Calculated properties

crystal & system & functional & distance from the Se atom to its nearest neighbour, C (charge -1) [Å] & displacement of the Se atom from the lattice site (charge -1) [Å] \\
\hline
cubic diamond (carbon) & substitutional Se atom & HSE06 hybrid DFT & 1.83 & 0.28 \\